DFT results

Formula & Space group & Case & Theory & Remark & Distance from Cu to its farthest first-shell neighbor [Å] \\
\hline
TiNiCu$_4$Al$_2$ & No. 47 & (010) biaxial strain, ε = +2% & DFT (r2SCAN) & doubtful & 2.826 \\